compound & system & theory & remark & minimum segregation energy over all sites, relative to a substitutional site in bulk Ru (negative if bound) [eV] \\
\hline
Cu solute at the (11-22)[1-100] symmetrical tilt grain boundary in hcp Ru & 1 solute atom per 0.95 nm² & RPBE & the same calculation in r2SCAN missed its lab check & -0.24 \\